DFT results

Crystal & Theory & Remark & Result \\
\hline
rock-salt NiO(100)/rhombohedral KYS2(10-14) interface & r2SCAN+rVV10 & - & work of interfacial separation 0.625 J m⁻²; minimum interfacial distance 2.56 angstrom; interface dipole 0.824 eV \\
hexagonal TlInS2(10-12)/tetragonal BaTiO3(100) interface, lattice match 2 & r2SCAN+rVV10 & - & work of interfacial separation 0.776 J m⁻²; minimum interfacial distance 2.53 angstrom; interface dipole -0.331 eV \\
orthorhombic Mo2C(010)/rhombohedral Al2O3(01-12) interface & r2SCAN+rVV10 & this method failed a lab check: work of separation & work of interfacial separation 2.76 J m⁻² \\
cubic Ge(110)/ferroelectric orthorhombic HfO2(110) interface & r2SCAN+rVV10 & - & work of interfacial separation 1.15 J m⁻²; minimum interfacial distance 1.84 angstrom; interface dipole 1.79 eV \\
Os(0001)–TaN-ended ε-TaN-structured TaN(0001) interface & r2SCAN+rVV10 & - & work of separation (WoS) 3.10 J m⁻²; adhesion energy W_ad (capped at twice the metal's surface energy) 3.10 J m⁻²; wetting angle θ 98.6 deg; interfacial spacing d 2.03 angstrom \\
cubic HfB12(100)/fcc Al(100) interface & r2SCAN+rVV10 & - & work of interfacial separation 3.01 J m⁻²; minimum interfacial distance 2.14 angstrom; contact potential 0.223 eV \\
orthorhombic Sr2PdO3(001)/cubic La2Hf2O7(110) interface & r2SCAN+rVV10 & - & work of interfacial separation 1.14 J m⁻²; minimum interfacial distance 2.09 angstrom; interface dipole -1.18 eV \\
tetragonal PbTiO3(100)/tetragonal BaTiO3(110) interface, lattice match 4 & r2SCAN+rVV10 & - & work of interfacial separation 1.30 J m⁻²; minimum interfacial distance 1.89 angstrom; interface dipole 0.436 eV \\
pyrochlore Bi2Ir2O7(100)/orthorhombic GeAsSe(001) interface & r2SCAN+rVV10 & this method failed a lab check: work of separation & work of interfacial separation 0.567 J m⁻² \\
body-centered tetragonal In(101)/β-W(110) interface, lattice match 4 & r2SCAN+rVV10 & - & work of interfacial separation 3.17 J m⁻²; minimum interfacial distance 2.78 angstrom; contact potential -0.828 eV \\
orthorhombic PtGe(101)/rhombohedral MoS2(0001) interface & r2SCAN+rVV10 & this method failed a lab check: work of separation & work of interfacial separation 0.740 J m⁻² \\
hexagonal WC(10-10)/L21 Co2MnAl(100) interface & r2SCAN+rVV10 & - & work of interfacial separation 5.99 J m⁻²; minimum interfacial distance 1.97 angstrom; contact potential 1.20 eV \\
tetragonal CrO2(101)/hexagonal Ru(10-10) interface & r2SCAN+rVV10 & - & work of interfacial separation 3.11 J m⁻²; minimum interfacial distance 1.90 angstrom; contact potential 1.20 eV \\
tetragonal Hf3Te2(001)/hexagonal Cr2AlC(0001) interface & r2SCAN+rVV10 & - & work of interfacial separation 1.90 J m⁻²; minimum interfacial distance 2.47 angstrom; contact potential -0.632 eV \\
Ia-3 Y2O3(110) on Pnma YAlO3(001) & r2SCAN+rVV10 & - & work of interfacial separation 2.28 J m⁻²; minimum interfacial distance 1.88 angstrom; interface dipole -1.56 eV \\
L12 NbIr3(111)/cubic ZrRh3(111) interface & r2SCAN+rVV10 & - & work of interfacial separation 5.90 J m⁻²; minimum interfacial distance 2.68 angstrom; contact potential 0.805 eV \\
P4/nmm PaAs2(001) on F-43m ZnTe(100) & r2SCAN+rVV10 & this method failed a lab check: work of separation & work of interfacial separation 0.469 J m⁻² \\
bcc Li(110)/bcc K(110) interface, lattice match 2 & r2SCAN+rVV10 & - & work of interfacial separation 0.478 J m⁻²; minimum interfacial distance 3.43 angstrom; contact potential 0.794 eV \\
cubic ScSe(100)/hexagonal ZrNi3(0001) interface & r2SCAN+rVV10 & - & work of interfacial separation 1.91 J m⁻²; minimum interfacial distance 2.43 angstrom; contact potential -1.57 eV \\
orthorhombic La4O4Se3(110)/rhombohedral RbErS2(10-11) interface & r2SCAN+rVV10 & - & work of interfacial separation 1.02 J m⁻²; minimum interfacial distance 2.17 angstrom; interface dipole 0.272 eV \\
columbite CaNb2O6(010)/scheelite CaWO4(001) interface & r2SCAN+rVV10 & - & work of interfacial separation 1.54 J m⁻²; minimum interfacial distance 2.09 angstrom; interface dipole 0.412 eV \\
cubic V3Sn(100)/fcc Au(110) interface, lattice match 4 & r2SCAN+rVV10 & - & work of interfacial separation 3.29 J m⁻²; minimum interfacial distance 2.59 angstrom; contact potential -1.35 eV \\
InSe(0001) [P63/mmc]/tetragonal Zn3P2(101) interface & r2SCAN+rVV10 & - & work of interfacial separation 0.399 J m⁻²; minimum interfacial distance 2.62 angstrom; interface dipole -0.419 eV \\
TaN(11-20) [P-6m2]/hexagonal C(0001) interface, lattice match 2 & r2SCAN+rVV10 & - & work of interfacial separation 1.00 J m⁻²; minimum interfacial distance 2.39 angstrom; contact potential 0.368 eV \\
cubic LaZn(110)/tetragonal AgGaSe2(101) interface & r2SCAN+rVV10 & this method failed a lab check: work of separation & work of interfacial separation 1.72 J m⁻² \\
hexagonal LaGa2(0001)/hexagonal Mg(0001) interface, lattice match 2 & r2SCAN+rVV10 & - & work of interfacial separation 1.73 J m⁻²; minimum interfacial distance 2.75 angstrom; contact potential 0.490 eV \\
SnSe(010) [Cmcm]/orthorhombic PbZrO3(001) interface & r2SCAN+rVV10 & - & work of interfacial separation 0.904 J m⁻²; minimum interfacial distance 2.30 angstrom; interface dipole 0.596 eV \\
cubic InAs(110)/tetragonal Ba2SnO4(001) interface & r2SCAN+rVV10 & - & work of interfacial separation 0.481 J m⁻²; minimum interfacial distance 2.18 angstrom; interface dipole 2.45 eV \\
CuAu(101)–InTaO4(−111) interface & r2SCAN+rVV10 & this method failed a lab check: a work of adhesion's change between two substrates & work of separation (WoS) 0.990 J m⁻²; adhesion energy W_ad (capped at twice the metal's surface energy) 0.989 J m⁻²; wetting angle θ 107 deg \\
Pbcn W2C(010) on Fm-3m ScB12(110), fit 2 & r2SCAN+rVV10 & - & work of interfacial separation 4.63 J m⁻²; minimum interfacial distance 1.60 angstrom; contact potential -0.758 eV \\
MAX-phase V2GaC(0001)/hexagonal V2AlC(0001) interface & r2SCAN+rVV10 & - & work of interfacial separation 6.31 J m⁻²; minimum interfacial distance 2.76 angstrom; contact potential -0.00261 eV \\
Pa-3 RuS2(100) on Fm-3m LiCl(100) & r2SCAN+rVV10 & - & work of interfacial separation 0.318 J m⁻²; minimum interfacial distance 2.60 angstrom; interface dipole 0.645 eV \\